DFT results

formula; symmetry; system; functional; solution energy of Th on the Zr site [eV]; solution energy of Th on the Zr site at saturation [eV]; ΔV per Th-for-Zr substitution [Å^3]; Th–vacancy binding energy for Th on the Zr site [eV]
α-zirconium; P63/mmc, No. 194; dilute Th impurity; r2SCAN; 0.49; 0.49; 7.9; 0.31